First-principles data

aqueous cleavage of the Si-O bond of Si-OH at a bridgehead of the cage Si(OSiH2O)3SiH (a cluster model of SiO2) by water (helped by H3PO4), 3 added explicit waters, c(etchant) = 1 mol/L, along the associative path
functional: ωB97M-V/SMD//B3LYP-D4
remark: this method missed its lab check; the change with temperature is unreliable
Δ‡G at 80 °C (greatest increase from the reactants or any preceding local minimum): 92.3 kJ mol⁻¹
lg(k/s⁻¹) per bond from Eyring theory at 80 °C and c(etchant) = 1 mol/L: -0.8
Δ‡G at 160 °C (greatest increase from the reactants or any preceding local minimum): 111.1 kJ mol⁻¹
lg(k/s⁻¹) per bond from Eyring theory at 160 °C and c(etchant) = 1 mol/L: -0.4

the aqueous oxidation of the Si-Ge bond of SiH2(GeH3)-GeH3 (a cluster model of SiGe) by Cl2, 3 further explicit waters, etchant at 1 mol/L, one-step oxidation
functional: ωB97M-V/SMD//B3LYP-D4
remark: this method missed its lab check; the change with temperature is unreliable; ωB97M-V's barriers for Ge and SiGe are far above those from measured etch rates
Δ‡G at 80 °C (greatest increase from the reactants or any preceding local minimum): 116.5 kJ mol⁻¹
lg(k/s⁻¹) per bond from Eyring theory at 80 °C and c(etchant) = 1 mol/L: -4.4

reaction in water in which HF, acting with H3PO4, cleaves the Si–N bond of a Si(CH3)3-NHSiH3 cluster used to model SiCN, with 3 extra waters treated explicitly, 1 mol L⁻¹ preassembled etchant, direct pathway involving no adduct
functional: ωB97M-V/SMD//B3LYP-D4
remark: this method missed its lab check; the change with temperature is unreliable; a lower path may exist; ωB97M-V's Si-N barriers are far below those from measured etch rates
Δ‡G at 80 °C (greatest increase from the reactants or any preceding local minimum): 44.9 kJ mol⁻¹
log₁₀(k_TST/s⁻¹) per bond (80 °C, [preassociated etchant] = 1 M): 6.2
Δ‡G at 160 °C (greatest increase from the reactants or any preceding local minimum): 60.8 kJ mol⁻¹
log₁₀(k_TST/s⁻¹) per bond (160 °C, [preassociated etchant] = 1 M): 5.6

aqueous Si-N bond cleavage of Si(NH2)2-NH in the Si(NH2)2NH(SiH2NH)3 ring (silicon nitride cluster model) by HF with H3O⁺, microsolvated by 3 additional H2O, c(preassociated etchant) = 1 mol/L, associative path
functional: ωB97M-V/SMD//B3LYP-D4
remark: this method missed its lab check; the change with temperature is unreliable; another path, with a much lower barrier, may be taken instead; ωB97M-V's Si-N barriers are far below those from measured etch rates
Δ‡G at 80 °C (greatest increase from the reactants or any preceding local minimum): 43.2 kJ mol⁻¹
log₁₀(k_TST/s⁻¹) per bond (80 °C, [preassociated etchant] = 1 M): 6.5

the aqueous cleavage of the Si-N bond of Si(CH3)3-NHSiH3 (a cluster model of SiCN) by H2PO4⁻, 3 further explicit waters, etchant at 1 mol/L, direct path with no adduct
functional: ωB97M-V/SMD//B3LYP-D4
remark: this method missed its lab check; the change with temperature is unreliable; ωB97M-V's Si-N barriers are far below those from measured etch rates
Δ‡G at 80 °C (greatest increase from the reactants or any preceding local minimum): 95.2 kJ mol⁻¹
lg(k/s⁻¹) per bond from Eyring theory at 80 °C and c(etchant) = 1 mol/L: -1.2
Δ‡G at 160 °C (greatest increase from the reactants or any preceding local minimum): 110.7 kJ mol⁻¹
lg(k/s⁻¹) per bond from Eyring theory at 160 °C and c(etchant) = 1 mol/L: -0.4

Si(OSiH3)(OH)2–OSiH3 + H3O⁺(aq) (Si–O acid hydrolysis, SiO2 cluster model), 2 added explicit waters, c(etchant) = 1 mol/L, along the associative path
functional: ωB97M-V/SMD//B3LYP-D4
remark: this method missed its lab check; the change with temperature is unreliable; probably too high, as the hydronium must stay beside the bond
Δ‡G at 80 °C (greatest increase from the reactants or any preceding local minimum): 92.7 kJ mol⁻¹
lg(k/s⁻¹) per bond from Eyring theory at 80 °C and c(etchant) = 1 mol/L: -0.8
Δ‡G at 160 °C (greatest increase from the reactants or any preceding local minimum): 107.0 kJ mol⁻¹
lg(k/s⁻¹) per bond from Eyring theory at 160 °C and c(etchant) = 1 mol/L: 0.0

HF attack on a Ge(OH)3-OSiH3 cluster representing oxidized SiGe with Ge–O bond rupture in aqueous medium, no additional explicit H2O molecules, 1 mol/L etchant, associative route
functional: ωB97M-V/SMD//B3LYP-D4
remark: this method missed its lab check; the change with temperature is unreliable
Δ‡G at 80 °C (greatest increase from the reactants or any preceding local minimum): 83.2 kJ mol⁻¹
lg(k/s⁻¹) per bond from Eyring theory at 80 °C and c(etchant) = 1 mol/L: 0.6

aqueous cleavage of the Si-Ge bond of Si(OH)-Ge at a corner of a ten-atom cage cut from silicon and capped with H, as on a (111) face, with Si elsewhere (a cluster model of SiGe) by OH⁻, 3 additional explicit water molecules, 1 M etchant, direct pathway without adduct formation
functional: ωB97M-V/SMD//B3LYP-D4
remark: this method missed its lab check; the change with temperature is unreliable; ωB97M-V's barriers for Ge and SiGe are far above those from measured etch rates
Δ‡G at 80 °C (greatest increase from the reactants or any preceding local minimum): 61.3 kJ mol⁻¹
lg(k/s⁻¹) per bond from Eyring theory at 80 °C and c(etchant) = 1 mol/L: 3.8

splitting of the Si–N linkage of Si(NH2)(OH)2-NH2 (a molecular model of silicon nitride) by a pair of HF molecules in aqueous media, microsolvated by 3 additional H2O, c(preassociated etchant) = 1 mol/L, associative path
functional: ωB97M-V/SMD//B3LYP-D4
remark: this method missed its lab check; the change with temperature is unreliable; ωB97M-V's Si-N barriers are far below those from measured etch rates
Δ‡G at 80 °C (greatest increase from the reactants or any preceding local minimum): 39.1 kJ mol⁻¹
log₁₀(k_TST/s⁻¹) per bond (80 °C, [preassociated etchant] = 1 M): 7.1

breaking of the Si-O bond in a cluster model of SiO2, Si(OH)F2-OSiH3, on reaction with HF in the aqueous phase, 6 added explicit waters, c(etchant) = 1 mol/L, along the associative path
functional: ωB97M-V/SMD//B3LYP-D4
remark: this method missed its lab check; the change with temperature is unreliable
Δ‡G at 80 °C (greatest increase from the reactants or any preceding local minimum): 44.9 kJ mol⁻¹
lg(k/s⁻¹) per bond from Eyring theory at 80 °C and c(etchant) = 1 mol/L: 6.2

W–O bond cleavage in WO2(OH)-OWO2OH (a cluster model of WO3) by aqueous NH2OH attacking through its O atom, 3 additional explicit water molecules, 1 M etchant, pathway in which the metal first binds the incoming group
functional: ωB97M-V/SMD//B3LYP-D4
remark: this method missed its lab check; the change with temperature is unreliable; the metal has fewer neighbors than in many solids, so may react far more easily than its film; the metal may hold too few waters; ωB97M-V's barriers on metals are below measured ones; forms with a further bridge, which can be much lower, were left out
Δ‡G at 80 °C (greatest increase from the reactants or any preceding local minimum): 42.6 kJ mol⁻¹
lg(k/s⁻¹) per bond from Eyring theory at 80 °C and c(etchant) = 1 mol/L: 6.6

the aqueous cleavage of the Si-C bond of Si(OSiH3)2(OH)-CH3 (a cluster model of a low-k organosilicate) by HF with H3O⁺, 3 further explicit waters, etchant at 1 mol/L, its parts already together, associative path
functional: ωB97M-V/SMD//B3LYP-D4
remark: this method missed its lab check; the change with temperature is unreliable
Δ‡G at 80 °C (greatest increase from the reactants or any preceding local minimum): 175.3 kJ mol⁻¹
log₁₀(k_TST/s⁻¹) per bond (80 °C, [preassociated etchant] = 1 M): -13.1

Ta-O bond breaking by F⁻(aq) in Ta2O5 modeled as a TaO(OH)2-OTaO(OH)2 cluster, 3 additional explicit water molecules, 1 M etchant, pathway in which the metal first binds the incoming group
functional: ωB97M-V/SMD//B3LYP-D4
remark: this method missed its lab check; the change with temperature is unreliable; the metal has fewer neighbors than in many solids, so may react far more easily than its film; the metal may hold too few waters; ωB97M-V's barriers on metals are below measured ones; forms with a further bridge, which can be much lower, were left out
Δ‡G at 80 °C (greatest increase from the reactants or any preceding local minimum): 62.4 kJ mol⁻¹
lg(k/s⁻¹) per bond from Eyring theory at 80 °C and c(etchant) = 1 mol/L: 3.6

the aqueous cleavage of the Si-Si bond of Si(SiH3)2F-SiH3 (a cluster model of silicon) by F⁻ with NH4⁺, 3 further explicit waters, etchant at 1 mol/L, its parts already together, associative path
functional: ωB97M-V/SMD//B3LYP-D4
remark: this method missed its lab check; the change with temperature is unreliable; B3LYP-D4 and ωB97M-V disagree, so the saddle may be misplaced
Δ‡G at 80 °C (greatest increase from the reactants or any preceding local minimum): 85.1 kJ mol⁻¹
log₁₀(k_TST/s⁻¹) per bond (80 °C, [preassociated etchant] = 1 M): 0.3

Si–Si bond cleavage by water in the Si cluster model SiH(SiH3)2-SiH3 in the aqueous phase, extra explicit H2O: 6, medium: pure water, mechanism: associative
functional: ωB97M-V/SMD//B3LYP-D4
remark: this method missed its lab check; the change with temperature is unreliable
Δ‡G at 80 °C (greatest increase from the reactants or any preceding local minimum): 150.4 kJ mol⁻¹
per-bond log10 TST rate (rate in s⁻¹) in water alone at T = 80 °C: -9.4
Δ‡G at 160 °C (greatest increase from the reactants or any preceding local minimum): 165.4 kJ mol⁻¹
per-bond log10 TST rate (rate in s⁻¹) in water alone at T = 160 °C: -7.0

HF2⁻ attack, with NH4⁺, on the Si-Si bond of SiH-Si in water, at a corner site of a ten-atom Si cluster capped with H that models a Si(111) surface, microsolvated by 3 additional H2O, c(preassociated etchant) = 1 mol/L, associative path
functional: ωB97M-V/SMD//B3LYP-D4
remark: this method missed its lab check; the change with temperature is unreliable; rough, as its top isn't a saddle
Δ‡G at 80 °C (greatest increase from the reactants or any preceding local minimum): 124.9 kJ mol⁻¹
log₁₀(k_TST/s⁻¹) per bond (80 °C, [preassociated etchant] = 1 M): -5.6

aqueous cleavage of the Si-As bond of SiH2(OH)-AsH2 (a cluster model of arsenic-doped silicon) by water (helped by H3PO4), 3 additional explicit water molecules, 1 M etchant, direct pathway without adduct formation
functional: ωB97M-V/SMD//B3LYP-D4
remark: this method missed its lab check; the change with temperature is unreliable
Δ‡G at 80 °C (greatest increase from the reactants or any preceding local minimum): 94.2 kJ mol⁻¹
lg(k/s⁻¹) per bond from Eyring theory at 80 °C and c(etchant) = 1 mol/L: -1.1
Δ‡G at 160 °C (greatest increase from the reactants or any preceding local minimum): 109.9 kJ mol⁻¹
lg(k/s⁻¹) per bond from Eyring theory at 160 °C and c(etchant) = 1 mol/L: -0.3

cleavage of the Si–O bond in the cluster model Si(NH2)(OH)2–OSiH3 of silicon oxynitride by OH⁻ and N(CH3)4⁺ in water, microsolvated by 3 additional H2O, c(preassociated etchant) = 1 mol/L, associative path
functional: ωB97M-V/SMD//B3LYP-D4
remark: this method missed its lab check; the change with temperature is unreliable
Δ‡G at 80 °C (greatest increase from the reactants or any preceding local minimum): 51.0 kJ mol⁻¹
log₁₀(k_TST/s⁻¹) per bond (80 °C, [preassociated etchant] = 1 M): 5.3

the aqueous cleavage of the Si-C bond of Si(OH)2F-CH3 (a cluster model of a low-k organosilicate) by F⁻ with NH4⁺, 3 further explicit waters, etchant at 1 mol/L, its parts already together, associative path
functional: ωB97M-V/SMD//B3LYP-D4
remark: this method missed its lab check; the change with temperature is unreliable
Δ‡G at 80 °C (greatest increase from the reactants or any preceding local minimum): 180.0 kJ mol⁻¹
log₁₀(k_TST/s⁻¹) per bond (80 °C, [preassociated etchant] = 1 M): -13.8

Si-Si bond cleavage in Si(SiH3)(OH)2-SiH3 (a cluster model of silicon) by HF2⁻ in aqueous solution, no additional explicit H2O molecules, 1 mol/L etchant, associative route
functional: ωB97M-V/SMD//B3LYP-D4
remark: this method missed its lab check; the change with temperature is unreliable; with so few waters the barrier may be far off
Δ‡G at 80 °C (greatest increase from the reactants or any preceding local minimum): 35.7 kJ mol⁻¹
lg(k/s⁻¹) per bond from Eyring theory at 80 °C and c(etchant) = 1 mol/L: 7.6

aqueous cleavage of the Si-Si bond of SiH2(NH2)-SiH3 (a cluster model of silicon-rich nitride) by F⁻, 3 added explicit waters, c(etchant) = 1 mol/L, along the associative path
functional: ωB97M-V/SMD//B3LYP-D4
remark: this method missed its lab check; the change with temperature is unreliable
Δ‡G at 80 °C (greatest increase from the reactants or any preceding local minimum): 78.1 kJ mol⁻¹
lg(k/s⁻¹) per bond from Eyring theory at 80 °C and c(etchant) = 1 mol/L: 1.3

the aqueous cleavage of the Si-Br bond of Si(SiH3)3-Br (a cluster model of silicon after a halogen's etch) by OH⁻, 4 further explicit waters, etchant at 1 mol/L, direct path with no adduct
functional: ωB97M-V/SMD//B3LYP-D4
remark: this method missed its lab check; the change with temperature is unreliable; rough, as its top isn't a saddle
Δ‡G at 80 °C (greatest increase from the reactants or any preceding local minimum): 40.5 kJ mol⁻¹
lg(k/s⁻¹) per bond from Eyring theory at 80 °C and c(etchant) = 1 mol/L: 6.9

the aqueous oxidation of the Si-Si bond of Si(OH)3-SiH2F (a cluster model of silicon) by H2O2, 3 further explicit waters, etchant at 1 mol/L, multistep oxidation
functional: ωB97M-V/SMD//B3LYP-D4
remark: this method missed its lab check; the change with temperature is unreliable
Δ‡G at 80 °C (greatest increase from the reactants or any preceding local minimum): 75.9 kJ mol⁻¹
lg(k/s⁻¹) per bond from Eyring theory at 80 °C and c(etchant) = 1 mol/L: 1.6

Si nitride Si-N scission by HF (Si(NH2)3-NH2 cluster, aqueous phase), 6 added explicit waters, c(etchant) = 1 mol/L, along the associative path
functional: ωB97M-V/SMD//B3LYP-D4
remark: this method missed its lab check; the change with temperature is unreliable; ωB97M-V's Si-N barriers are far below those from measured etch rates
Δ‡G at 80 °C (greatest increase from the reactants or any preceding local minimum): 26.1 kJ mol⁻¹
lg(k/s⁻¹) per bond from Eyring theory at 80 °C and c(etchant) = 1 mol/L: 9.0